{"compound": "bcc-Mo bicrystal, asymmetric Σ23 (5 -14 3)/(-5 -13 6), 40.5°, with O interstitial at the boundary", "system": "MLFF-screened site, rank 36 out of 86 counting from the most stable, areal solute concentration 0.66 atoms/nm²", "method": "LAK + Landauer transport", "remark": "the same calculation in r2SCAN missed its lab check on pure metals' clean boundaries", "specific resistance added to the clean boundary's [fΩ m²]": 0.072, "specific resistance [fΩ m²]": 1.05, "mean electron reflection probability (incident from the (5 -14 3) grain) [%]": 55.5, "mean electron reflection probability (incident from the (-5 -13 6) grain) [%]": 54.7, "Landauer conductance per area [×10¹⁵ S/m²]": 0.5263}
{"compound": "S in the core of the Σ13 (320)[001] STGB in FCC Cu", "system": "on Cu sites, solute coverage 4.34 atoms/nm²", "method": "PBEsol + Landauer transport", "remark": "the same calculation in r2SCAN missed its lab check on pure metals' clean boundaries; the solute changed the boundary's structure; may not be converged", "specific resistance added to the clean boundary's [fΩ m²]": 0.543, "specific resistance [fΩ m²]": 0.659, "mean electron reflection probability [%]": 43.5, "Landauer conductance per area [×10¹⁵ S/m²]": 0.6598}
{"compound": "Sn solutes at the symmetric Σ7 (21-30)[0001] tilt boundary in hcp Ru", "system": "on Ru sites, solute coverage 3.28 atoms/nm²", "method": "r²SCAN + Landauer transport", "remark": "this method missed its lab check on pure metals' clean boundaries; may not be converged", "specific resistance added to the clean boundary's [fΩ m²]": 0.312, "specific resistance [fΩ m²]": 0.888, "mean electron reflection probability [%]": 56.5, "Landauer conductance per area [×10¹⁵ S/m²]": 0.6368}
{"compound": "F at the Σ5 (001) twist grain boundary in fcc Rh", "system": "substituting for Rh, 1.38 solute atoms per nm²", "method": "PBEsol + Landauer transport", "remark": "the same calculation in r2SCAN missed its lab check on pure metals' clean boundaries; may not be converged", "specific resistance added to the clean boundary's [fΩ m²]": 0.030, "specific resistance [fΩ m²]": 0.451, "mean electron reflection probability [%]": 51.6, "Landauer conductance per area [×10¹⁵ S/m²]": 1.145}
{"compound": "RuAl (CsCl structure) Σ3 (111)[1-10] STGB containing Si substituted for Ru", "system": "3.24 at/nm² of solute", "method": "PBEsol + Landauer transport", "remark": "the same calculation in r2SCAN missed its lab check on pure metals' clean boundaries; may not be converged", "specific resistance added to the clean boundary's [fΩ m²]": 0.49, "specific resistance [fΩ m²]": 1.99, "mean electron reflection probability [%]": 73.4, "Landauer conductance per area [×10¹⁵ S/m²]": 0.3688}
{"compound": "N at the Σ9 (221)[1-10] symmetric tilt grain boundary in fcc Ir", "system": "interstitial, 4.51 solute atoms per nm²", "method": "LAK + Landauer transport", "remark": "the same calculation in r2SCAN missed its lab check on pure metals' clean boundaries; may not be converged", "specific resistance added to the clean boundary's [fΩ m²]": 0.098, "specific resistance [fΩ m²]": 0.772, "mean electron reflection probability [%]": 59.8, "Landauer conductance per area [×10¹⁵ S/m²]": 0.7741}
{"compound": "symmetric Σ9 (221)[1-10] tilt boundary with Cl-for-Al substitution in NiAl (CsCl prototype)", "system": "4.06 at/nm² of solute", "method": "r²SCAN + Landauer transport", "remark": "this method missed its lab check on pure metals' clean boundaries; a lower structure may exist; may not be converged", "specific resistance added to the clean boundary's [fΩ m²]": 0.41, "specific resistance [fΩ m²]": 1.53, "mean electron reflection probability [%]": 61.8, "Landauer conductance per area [×10¹⁵ S/m²]": 0.4044}